Computed values

With r2SCAN, we obtain for amorphous B23Co30Fe47 (remark: a learned potential made the glass) an E of 164.003 GPa. With r2SCAN with HSE06 band edges, we obtain for Ba on Zr's site in ZrO2 in Pca21 (in the growth that favours it most) a formation energy at the VBM for charge state 0 of 5.00 eV and a formation energy at the VBM for charge state -2 of 8.02 eV. With r2SCAN, we obtain for Ti6Co7Ga16 in I4/mmm a shear modulus G of 69.0 GPa, an E of 177 GPa, a Poisson's ratio ν of 0.28, a B of 135 GPa and a universal anisotropy index (5G_V/GR + KV/KR − 6) of 1.1. With HSE06, we obtain for a Tm_Li center in orthorhombic K2LiAlP2 in Ibam (remark: 4f levels left out) a transition level ε(2+/+) measured from the VBM of 1.62 eV, a transition level ε(2+/+) measured down from the CBM of 1.02 eV, a transition level ε(+/0) measured from the VBM of 2.32 eV and a donor ionization energy (+/0) of 0.32 eV. With r2SCAN, we obtain for orthorhombic La2PtCuZn4 in Amm2 a principal EFG component Vzz at the Pt site of 43.9 ×10²¹ V/m² and a platinum electric field gradient (EFG) asymmetry parameter of 0.05. With HSE06 with spin–orbit coupling, we obtain for electrons in the conduction band of monoclinic BiSbTe3 in P2/m a maximum power factor per unit relaxation time (PF/τ) at 600 K of 11 ×10¹⁰ W/(m K² s) and a maximum power factor per unit relaxation time (PF/τ) at 900 K of 26 ×10¹⁰ W/(m K² s). With r2SCAN with HSE06 band edges, we obtain for Al on Ti's site in Ti3Sn7O20 in Cmmm (site 2a at 0 0 0, in the growth that favours it most) (remark: further charges may be stable) a formation energy at the VBM for charge state 0 of 1.61 eV. Calculations on monoclinic Ba2SnS4 in P21/c with r2SCAN+rVV10 and r2SCAN yield a Fröhlich polaron coupling constant for holes of 5.16 and a binding energy of the hole polaron of 134 meV. With r2SCAN with HSE06 band edges, we obtain for a Bi_Hf center in orthorhombic HfO2 (hafnium oxide) in Pca21 (growth conditions giving the lowest defect formation energy) (remark: further charges may be stable) a formation energy at the VBM for charge state +1 of -0.67 eV, a formation energy at the VBM for charge state 0 of 1.45 eV and a formation energy at the VBM for charge state -1 of 3.44 eV. Calculations on a F_O center in orthorhombic ZnGaON in Pca21 (chemical potential limit: equilibrium with host decomposition phases) with r2SCAN with HSE06 band edges yield a defect formation energy E^f for a mid-gap Fermi level of -0.13 eV. With r2SCAN+U, we obtain for BaFeIrO6 in P312 a principal EFG component Vzz at the Ir site of -26.6 ×10²¹ V/m², an iridium electric field gradient (EFG) asymmetry parameter of 0.26, a magnitude of e²qQ/h at the Ir site of 525 MHz and a highest-frequency Ir NQR line of 266 MHz. With r2SCAN with spin–orbit coupling, we obtain for hexagonal Zr3Mn3Ge2Si in P-62m a Zr orbital moment for magnetization along the c axis of -0.017 μB, a Mn orbital moment for magnetization along the c axis of 0.011 μB, a Si orbital moment for magnetization along the c axis of 0.000 μB, an orbital moment of Zr for a-axis magnetisation of -0.015 μB, an orbital moment of Mn for a-axis magnetisation of 0.011 μB and an orbital moment of Si for a-axis magnetisation of -0.005 μB.